Formula & Space group & System & Theory & Remark & Result \\
\hline
WLu2O6 & P2/c & F_O, 4g (0.01, 0.14, 0.89) & r2SCAN with HSE06 band edges & further charges may be stable & zero-phonon line (ZPL) for hole capture at q = 0 3.55 eV; lattice relaxation energy for hole capture by the 0 charge state 0.87 eV; ⟨ħω⟩ (h⁺ capture, initial q = 0) 78 meV; lower bound on the electron–phonon coupling strength (Huang–Rhys S) for hole capture at defect charge 0 11.2; classical hole capture barrier (q = 0) 2.06 eV; PL peak position for radiative hole capture by the 0 charge state 2.68 eV \\
ZnGaAlO4 & Imma & (100) surface, ending in half a plane of O over half a plane of Al, half a plane of O and ZnGaO2 & r²SCAN & - & shift of the outer O atoms toward the vacuum, relative to the slab midplane 0.12 angstrom \\
Ga2InAg3Se6 (103) & I-4 & terminated by 2 Se, with Se and 3 Ga beneath, from the bulk band edges & r2SCAN+rVV10 & - & conduction band minimum below the vacuum level 5.0 eV \\
low quartz (SiO2) & - & S_O-F_i associate & PBE0 & - & (+1/0) level relative to the valence band maximum 2.69 eV; (0/−1) level relative to the valence band maximum 4.10 eV \\
B6P (10-11) & R-3m & P-terminated, with B beneath & r²SCAN & - & shift of the outer P atoms toward the vacuum, relative to the slab midplane 0.09 angstrom \\
BaCo0.5Mg0.5F4 & P1 & random mixed crystal & r2SCAN+U & - & enthalpy of mixing 0.6 meV per atom; symmetric Margules parameter W 0.014 eV per shared site; net magnetic spin moment μ_spin 0.00 μB per atom; ρ_calc 4.79 g/cc; unit-cell volume increase over the Vegard value 0.1 % \\
layered perovskite Nb2Ca2O7 & P21 & Ca_Nb + Nb_Ca antisite pair, charge: 0 & r²SCAN & - & close anti-site pair energy 2.37 eV \\
Ruddlesden-Popper SnSr2O4 & I4/mmm & N_O, Wyck. 4c, x/a = 0, y/b = 0.5, z/c = 0 & HSE & - & (0/−1) level relative to the valence band maximum 2.00 eV; (0/−1) level's depth below the conduction band minimum 2.51 eV \\